* Al1 C1 Ti3 in R-3m, substitutional Pd impurity at the Al site, 1/7 substitution: mBEEF (remark: doubtful: it includes the strain energy of another functional's geometry) substitution energy E_sub -0.46 eV